Calculated properties

ordered Hf0.5Ti0.5Si (Pmc2_1, #26), (010) surface plane, d_slab = 15.4 Å | DFT-PBE | mean NN distance 2.527 Å | slab thickness between the outermost nuclei 14.49 Å | shortest interatomic distance d_min 2.393 Å